Calculations on orthorhombic Co2InAlO6 (space group Fdd2, no. 43) with r²SCAN+U yield a formation energy of -1.80 eV atom⁻¹.

Calculations on orthorhombic BaB5O4 (space group Pmn2_1, no. 31) with DFT-PBEsol yield a bulk elastic modulus of 144 GPa.

Calculations on tetragonal Mn2Ga3Si2 (space group I4/mmm, no. 139) with DFT-r2SCAN yield a theoretical VBM–CBM gap of 0.00 eV.

Calculations on rhombohedral Sc2Si5Sb3 (space group R3m, no. 160) (no spin) with r²SCAN+rVV10 yield a cell volume per atom of 23.2 A^3/atom.